Simulation summary

Calculations on a (010) slab of Nb$_{3}$Pd (~9 Å thick ({110} of the parent cubic lattice), outermost Nb replaced by Cr) with GGA-PBEsol (remark: doubtful) yield a net magnetization of 0.41 μB per atom.

With r²SCAN, we obtain for AgCuInPd$_{2}$(11-20) (#160) (t$_{film}$ = 8.7 Å) (remark: doubtful: the cells may differ in a second way, such as a distortion that only some of them made, so their differences needn't come from the stated change) a DOS within ~0.2 eV of E$_{F}$ of 0.405 states/eV per atom.

Calculations on Br$_{2}$Cl$_{4}$Cs$_{2}$Te(100) (#139) (t$_{film}$ = 3.8 Å) with PET-OMat-S (machine-learned potential) yield a surface energy σ of 0.07 J/m².

Calculations on AsMg$_{2}$PPt$_{5}$ (#99) with DFT-LDA (remark: doubtful: it includes the strain energy of another functional's geometry) yield a ΔE$_{mix}$ vs. P4/mmm Mg$_{2}$Pt$_{5}$P$_{2}$ and P4/mmm Mg$_{2}$Pt$_{5}$As$_{2}$ of 2.944 meV/atom.

With r²SCAN, we obtain for a neutral Ge-on-Sn antisite in SnSi3CGe3 (Pmm2) (32-atom cell) a DOS within ~0.4 eV of E$_{F}$ of 0.104 states/eV per atom.

With HSE, we obtain for CHfW (#157) a heat of formation of -0.44 eV atom⁻¹.

Calculations on Al substituting for Si (site 5 of 5) in TiW4Si10 (I4/mmm) (10% Al) with GGA-PBEsol yield a DOS within ~0.4 eV of E$_{F}$ of 0.296 states/eV per atom.

Calculations on Pd substituting for In in In2Si2O7 (C2/m) (1 in 6) with DD-r2SCANH yield a theoretical energy separation between the highest filled and lowest empty states of 3.934 eV, a net spin magnetisation per cell of 1 μ_B and a maximum spin magnetic moment on a single atom of 0.721 μ_B.

Calculations on Cd6S5Se (P1) with r2SCAN+rVV10 yield a theoretical maximum gap around the Fermi energy of 1.408 eV and a theoretical energy separation between the highest filled and lowest empty states of 1.408 eV.

With MACE-MPA-0 (machine-learned potential), we obtain for IrNi5 (P-62m) (remark: without LO-TO splitting) an ω$_{max}$(Γ) of 259 cm^-1.

With PET-OMAD-S (machine-learned potential), we obtain for ScSnSr (#129) a lowest optical-branch frequency at the BZ center (negative for an imaginary mode) of 76.28 cm^-1.

With MVS, we obtain for ordered BaIn$_{3.5}$Al$_{0.5}$ (#21) a DOS within ~0.4 eV of E$_{F}$ of 0.238 states/eV per atom.

Calculations on N substituting for O (next to 1 Ge, 1 Hf and 1 Sn) in HfSnGe2O8 (C2/m) (1 in 24) with MACE-MPA-0+D3(BJ) (machine-learned potential) yield a substitution energy E$_{sub}$ of 4.56 eV.

Calculations on As$_{2}$O$_{3}$ (#4) with HSE12 yield a theoretical band gap E$_{g}$ of 5.02 eV. Measurements on As2O3 (phase not stated) find a band gap of 4.0 eV.

With r²SCAN, we obtain for substitutional Zr on the Ti site (site 1 of 3) in HfN$_{5}$Ti$_{5}$ (#12) (Zr doping level: 10%) a DOS within ~0.4 eV of E$_{F}$ of 0.454 states/eV per atom.

With HISS, we obtain for substitutional As on the Se site (site 1 of 2) in a sheet of In$_{2}$SSe$_{2}$ (1 in every 8 substituted) a theoretical maximum gap around the Fermi energy of 1.641 eV, a theoretical energy separation between the highest filled and lowest empty states of 1.641 eV, a net spin magnetisation per cell of 1 μ_B and a maximum spin magnetic moment on a single atom of 0.526 μ_B.

With HSE, we obtain for Na$_{4}$Se$_{4}$Sn(001) (#114) (t$_{film}$ = 3.6 Å) a theoretical E$_{g}$^dir of 2.809 eV.

With GGA-PBEsol, we obtain for the (11-20) surface of NiPtO3 (R-3) (5.1 Å film) (remark: not the ground state; doubtful) a work function φ of 6.57 eV.

Calculations on the (010) surface of Cd5S2Se2Te (Cm) (4.3 Å film) with HISS yield an ionization potential (IP) of 6.61 eV.

With DFT-LDA, we obtain for a neutral vacancy on the F sublattice (4-fold site) in AgF$_{8}$GaNi$_{2}$ (#65) (24 atoms per supercell) a theoretical energy separation between the highest filled and lowest empty states of 0.088 eV.

With r2SCAN+D3(BJ), we obtain for hcp Ru (P63/mmc) a DOS within ~0.4 eV of E$_{F}$ of 0.764 states/eV per atom.

With r²SCAN, we obtain for Co$_{4}$CuSe$_{8}$ (#216) a cell parameter a of 9.879 Å, a D$_{calc}$ of 6.414 g cm⁻³, a mean nearest-neighbour (NN) spacing of 2.342 Å and a separation of the closest pair of atoms of 2.335 Å.

With N12, we obtain for C$_{3}$MoTa$_{2}$Zr (#8) a theoretical band gap E$_{g}$ of 0.00 eV.

With r2SCAN+D3(BJ), we obtain for a neutral Se vacancy (site 3 of 6) in In7GaTe2Se6 (Pm) (32-atom cell) a mean outward relaxation of the nearest neighbours around the defect of -0.109 Å and a maximum host-atom displacement Δr$_{max}$ of 0.621 Å.

Calculations on O$_{2}$SrZn(010) (#62) (t$_{film}$ = 8.3 Å) with r²SCAN yield an ionization potential (IP) of 4.28 eV.

Calculations on HfMo$_{4}$O$_{16}$Zr (#6) with HSE (remark: doubtful: it includes the strain energy of another functional's geometry) yield a ΔE$_{mix}$ vs. Pmn21 ZrMo$_{2}$O$_{8}$ and Pmn21 HfMo$_{2}$O$_{8}$ of 0.158 meV/atom.

Calculations on substitutional As on the Sb site (8-fold site) in InNaSb (#1) (1 in every 12 substituted) with r²SCAN yield a cell parameter a of 4.463 Å, a lattice parameter b of 5.891 Å, a unit cell dimension c of 7.723 Å, a ⟨d⟩ from the doped site to its 8 NNs of 3.034 Å and a change in average atomic volume of -1.400 %.

Calculations on substitutional P on the Te site in CuSc$_{4}$Te (#11) (P doping level: 12.5%) with r²SCAN yield a cell parameter a of 5.718 Å, a lattice parameter b of 6.014 Å, a unit cell dimension c of 8.010 Å, a ⟨d⟩ from the doped site to its 9 NNs of 2.899 Å and a change in average atomic volume of -1.512 %.

Calculations on substitutional Sc on the Hf site (14-fold site) in Ti2Ni-type Hf$_{2}$Pt (1 in every 16 substituted) with r²SCAN yield a cell parameter a of 12.45 Å, a ⟨d⟩ from the doped site to its 2 NNs of 2.698 Å and a change in average atomic volume of -0.058 %.

With HSE, we obtain for substitutional C on the B site in BMg$_{3}$N$_{3}$ (#123) (1 in every 8 substituted) (remark: doubtful: it includes the strain energy of another functional's geometry) a substitution energy E$_{sub}$ of 3.42 eV.

Calculations on ordered Ga$_{0.5}$Al$_{0.5}$P(0001) (#166) (t$_{film}$ = 12.9 Å) with MACE-MPA-0 (machine-learned potential) yield a surface energy σ of 0.80 J/m².

Calculations on AsBa$_{2}$(100) (#139) (t$_{film}$ = 9.8 Å) with HSE yield a work function φ of 1.97 eV.